Calculated properties

r2SCANh predicts that BiInS2 [P21/m] has a net magnetization of 0.0 Bohr magnetons per atom.